Simulation summary

Task: estimate the CCSD(T)//ωB97X-D3(BJ) result for the gas-phase ion-pair formation e⁻ + SnH2Et → SnH2⁻ + C2H5⁺ + e⁻ (remark: not checked against measurements).
Answer: thermochemical threshold at 0 K 8.47 eV

Q: What does B2GP-PLYP-D3(BJ)//ωB97X-D3(BJ) give for the gas-phase dissociative ionization e⁻ + MoO2Cl(OMe) → MoO2(OMe) + Cl⁺ + 2 e⁻ (remark: not checked against measurements)?
A: The thermochemical threshold at 0 K is 17.33 eV.

Task: estimate the B2GP-PLYP-D3(BJ)//ωB97X-D3(BJ) result for the gas-phase dissociative electron attachment e⁻ + Ir(C5Me5)(C2H4) → Ir(C5Me5)⁻ + C2H4 (remark: not checked against measurements).
Answer: thermochemical threshold at 0 K 2.34 eV

Q: What does r2SCAN-D4//ωB97X-D3(BJ) give for the gas-phase dissociative electron attachment e⁻ + Hguan → (CH3)2CHNHC(N(CH3)2)NC(CH3)2⁻ + H (parent molecule: N,N'-diisopropyl-N'',N''-dimethylguanidine) (remark: not checked against measurements)?
A: The thermochemical threshold at 0 K is 3.55 eV.

Task: estimate the B2GP-PLYP-D3(BJ)//ωB97X-D3(BJ) result for the gas-phase dissociative electron attachment e⁻ + SiEt3Cl → SiEt2Cl⁻ + C2H5 (remark: not checked against measurements).
Answer: thermochemical threshold at 0 K 2.19 eV

Task: estimate the CCSD(T)//ωB97X-D3(BJ) result for the gas-phase ion-pair formation e⁻ + MnMe(CO) → Mn(CO)⁺ + CH3⁻ + e⁻ (remark: not checked against measurements; spin-contaminated; a structure keeps a stray imaginary mode).
Answer: thermochemical threshold at 0 K 8.73 eV

Task: estimate the CCSD(T)//ωB97X-D3(BJ) result for the gas-phase dissociative ionization e⁻ + MoH2Cl2 → MoHCl2 + H⁺ + 2 e⁻ (remark: not checked against measurements).
Answer: thermochemical threshold at 0 K 16.09 eV

Q: What does r2SCAN-D4//ωB97X-D3(BJ) give for the I⁻ + InH$_{2}$⁺ ion-pair channel of gas-phase InH$_{2}$I under electron impact (remark: not checked against measurements)?
A: The thermochemical threshold at 0 K is 6.82 eV.

Q: What does r2SCAN-D4//ωB97X-D3(BJ) give for dissociative electron attachment to gas-phase RuF(NH$_{2}$) producing RuF⁻ and NH$_{2}$ (remark: not checked against measurements)?
A: The thermochemical threshold at 0 K is 2.02 eV.

Task: estimate the r2SCAN-D4//ωB97X-D3(BJ) result for the gas-phase dissociative electron attachment e⁻ + SnH3(tBu) → SnH3⁻ + tBu (remark: not checked against measurements).
Answer: thermochemical threshold at 0 K 0.32 eV

Task: estimate the ωB97M-V//ωB97X-D3(BJ) result for the gas-phase dissociative electron attachment e⁻ + GaMe(NHMe) → GaMe + NHMe⁻ (remark: not checked against measurements).
Answer: thermochemical threshold at 0 K 1.35 eV

Q: What does ωB97M-V//ωB97X-D3(BJ) give for the gas-phase dissociative ionization e⁻ + Sc(NH2) → Sc⁺ + NH2 + 2 e⁻ (remark: not checked against measurements)?
A: The thermochemical threshold at 0 K is 10.05 eV.

Task: estimate the r2SCAN-D4//ωB97X-D3(BJ) result for the gas-phase dissociative ionization e⁻ + CFClI2 → CFI2 + Cl⁺ + 2 e⁻.
Answer: thermochemical threshold at 0 K 15.97 eV

Task: estimate the CCSD(T)//ωB97X-D3(BJ) result for the gas-phase reaction e + Hf(SH)$_{4}$ → SH⁺ + Hf(SH)$_{3}$ + 2e (remark: not checked against measurements).
Answer: thermochemical threshold at 0 K 14.46 eV

Q: What does PBE0-D3(BJ)//ωB97X-D3(BJ) give for the gas-phase dissociative ionization e⁻ + WOCl4(SMe2) → WOCl3(SMe2)⁺ + Cl + 2 e⁻ (remark: not checked against measurements)?
A: The thermochemical threshold at 0 K is 9.96 eV.

Task: estimate the CCSD(T)//ωB97X-D3(BJ) result for the gas-phase dissociative electron attachment e⁻ + AlF3(SMe2) → AlF3⁻ + Me2S (remark: not checked against measurements).
Answer: thermochemical threshold at 0 K 0.33 eV

Q: What does B2GP-PLYP-D3(BJ)//ωB97X-D3(BJ) give for the gas-phase dissociative electron attachment e⁻ + SiBr(OMe)3 → SiBr(OMe)2⁻ + OCH3 (remark: not checked against measurements)?
A: The thermochemical threshold at 0 K is 3.06 eV.

Task: estimate the B2GP-PLYP-D3(BJ)//ωB97X-D3(BJ) result for the gas-phase ion-pair formation e⁻ + Si(OH)2(OMe)2 → Si(OH)(OMe)2⁺ + OH⁻ + e⁻ (remark: not checked against measurements).
Answer: thermochemical threshold at 0 K 10.28 eV

Task: estimate the ωB97M-V//ωB97X-D3(BJ) result for the gas-phase dissociative electron attachment e⁻ + AlMe(OH2) → Al(OH2) + CH3⁻ (remark: not checked against measurements; a structure keeps a stray imaginary mode).
Answer: thermochemical threshold at 0 K 3.04 eV

Q: What does B2GP-PLYP-D3(BJ)//ωB97X-D3(BJ) give for the gas-phase dissociative ionization e⁻ + NHEt → CH2=NH + CH3⁺ + 2 e⁻ (parent molecule: ethylaminyl radical) (remark: not checked against measurements)?
A: The thermochemical threshold at 0 K is 10.61 eV.

Q: What does r2SCAN-D4//ωB97X-D3(BJ) give for the gas-phase ion-pair formation e⁻ + GeF2Cl → GeFCl⁺ + F⁻ + e⁻ (remark: not checked against measurements)?
A: The thermochemical threshold at 0 K is 10.52 eV.

Task: estimate the ωB97M-V//ωB97X-D3(BJ) result for the fragmentation of gaseous Co(OAc) into Co⁻ and OAc upon electron attachment (remark: not checked against measurements).
Answer: thermochemical threshold at 0 K 3.10 eV

Task: estimate the r2SCAN-D4//ωB97X-D3(BJ) result for electron attachment to an isolated Mo(CO)(NO) molecule with dissociation into neutral Mo(CO) and the NO⁻ anion (remark: not checked against measurements; a ground state's spin is unsure).
Answer: thermochemical threshold at 0 K 2.96 eV

Task: estimate the ωB97M-V//ωB97X-D3(BJ) result for the gas-phase dissociative ionization e⁻ + MgCpBr → MgBr⁺ + Cp + 2 e⁻ (remark: not checked against measurements).
Answer: thermochemical threshold at 0 K 11.16 eV

Q: What does ωB97M-V//ωB97X-D3(BJ) give for the Li⁺ + OH⁻ ion-pair channel in electron collisions with gas-phase Li(OH) (remark: not checked against measurements)?
A: The thermochemical threshold at 0 K is 8.03 eV.

Q: What does r2SCAN-D4//ωB97X-D3(BJ) give for the gas-phase dissociative electron attachment e⁻ + GeOI → GeI + O⁻ (remark: not checked against measurements)?
A: The thermochemical threshold at 0 K is 2.89 eV.

Task: estimate the ωB97M-V//ωB97X-D3(BJ) result for the gas-phase ion-pair formation e⁻ + Ru(EtCp)(dmpd) → Ru(dmpd)⁺ + EtCp⁻ + e⁻ (dmpd: 2,4-dimethylpentadienyl) (remark: not checked against measurements).
Answer: thermochemical threshold at 0 K 9.31 eV

Q: What does r2SCAN-D4//ωB97X-D3(BJ) give for the gas-phase dissociative ionization e⁻ + ZnEtCl → ZnEt⁺ + Cl + 2 e⁻ (remark: not checked against measurements)?
A: The thermochemical threshold at 0 K is 11.70 eV.

Task: estimate the r2SCAN-D4//ωB97X-D3(BJ) result for the gas-phase ion-pair formation e⁻ + SnMeF3 → SnMeF2⁺ + F⁻ + e⁻ (remark: not checked against measurements).
Answer: thermochemical threshold at 0 K 9.93 eV

Task: estimate the r2SCAN-D4//ωB97X-D3(BJ) result for the gas-phase dissociative electron attachment e⁻ + InMe2(CH2tBu) → InMe2⁻ + CH2tBu (remark: not checked against measurements).
Answer: thermochemical threshold at 0 K 1.14 eV

Q: What does r2SCAN-D4//ωB97X-D3(BJ) give for the Br⁻ + BHBr⁺ ion-pair channel of gas-phase BHBr$_{2}$ under electron impact (remark: not checked against measurements)?
A: The thermochemical threshold at 0 K is 8.65 eV.

Q: What does PBE0-D3(BJ)//ωB97X-D3(BJ) give for the gas-phase ion-pair formation e⁻ + Y(tBu)Cl2 → YCl2⁻ + tBu⁺ + e⁻ (remark: not checked against measurements)?
A: The thermochemical threshold at 0 K is 7.78 eV.